Simulation summary

Compound & Symmetry & System & Theory & Formation energy [eV] \\
\hline
tetragonal Mg$_{2}$LaZn$_{4}$ & I4/mmm, No. 139 & neutral La self-interstitial (La$_{\mathrm{i}}$), supercell size: 28 atoms, reference: pure elements & GGA-PBEsol & 4.92 \\